gold phosphide AuP in Imma
functional: r2SCAN
D$_{calc}$: 8.29 g/cm^3
signed distance to the hull of all other phases (positive above): -19 meV per atom
atomization energy per atom: 3.56 eV/atom

potassium silver chromium oxide K$_{2}$Ag$_{2}$Cr$_{3}$O$_{11}$ in P1, without spin polarization
functional: r²SCAN+U
D$_{calc}$: 3.52 g/cm^3

lanthanum nickel boride La$_{2}$Ni$_{9}$B$_{6}$ in R$\bar{3}$m
functional: PBE
D$_{calc}$: 7.07 g/cm^3
signed distance to the hull of all other phases (positive above): 117 meV per atom
atomization energy per atom: 5.55 eV/atom
total DOS at the Fermi energy: 0.52 per eV per atom

ScIr6Ga in Fm-3m
functional: PBE
D$_{calc}$: 17.62 g/cm^3
signed distance to the hull of all other phases (positive above): 85 meV per atom
atomization energy per atom: 6.65 eV/atom
total DOS at the Fermi energy: 1.13 per eV per atom

intermetallic Ca$_{3}$Ag in Pnma
functional: PBE
D$_{calc}$: 2.76 g/cm^3
signed distance to the hull of all other phases (positive above): -6 meV per atom
atomization energy per atom: 2.27 eV/atom
total DOS at the Fermi energy: 0.98 per eV per atom

intermetallic Co$_{2}$ZrPb in Fm$\bar{3}$m
functional: PBE
D$_{calc}$: 10.64 g/cm^3
signed distance to the hull of all other phases (positive above): 169 meV per atom
atomization energy per atom: 4.87 eV/atom
total DOS at the Fermi energy: 0.23 per eV per atom

rubidium sodium molybdenum oxide Rb$_{3}$NaMo$_{2}$O$_{8}$ in P$\bar{3}$m1
functional: r2SCAN
D$_{calc}$: 3.88 g/cm^3
signed distance to the hull of all other phases (positive above): -3 meV per atom
atomization energy per atom: 4.93 eV/atom

stannous oxide in Pmn2$_{1}$
functional: r²SCAN+rVV10
D$_{calc}$: 5.88 g/cm^3
signed distance to the hull of all other phases (positive above): 130 meV per atom
atomization energy per atom: 4.49 eV/atom
observed: SnO (P4/nmm): density 6.45 g/cm³ (given as specific gravity), cohesive energy 837.1 kJ/mol (standard enthalpy of atomisation at 298 K)

cubic cobalt monoxide in Fm$\bar{3}$m
functional: r²SCAN+rVV10
D$_{calc}$: 6.64 g/cm^3
signed distance to the hull of all other phases (positive above): 119 meV per atom
atomization energy per atom: 5.03 eV/atom
observed: density 6.438 g/cm³ (rock salt, 299 K, X-ray density), cohesive energy 911.8 kJ/mol (298 K)

Mg2BeH6 in P-1
functional: r2SCAN
D$_{calc}$: 1.24 g/cm^3
signed distance to the hull of all other phases (positive above): 28 meV per atom
atomization energy per atom: 2.54 eV/atom

MnRh2Al4 in R-3m
functional: r2SCAN
D$_{calc}$: 5.93 g/cm^3
signed distance to the hull of all other phases (positive above): -8 meV per atom
atomization energy per atom: 4.88 eV/atom
total DOS at the Fermi energy: 0.28 per eV per atom

Ca$_{2}$CuO$_{2}$Br$_{2}$ in I4/mmm
functional: r2SCAN
D$_{calc}$: 4.19 g/cm^3
signed distance to the hull of all other phases (positive above): -11 meV per atom
atomization energy per atom: 4.51 eV/atom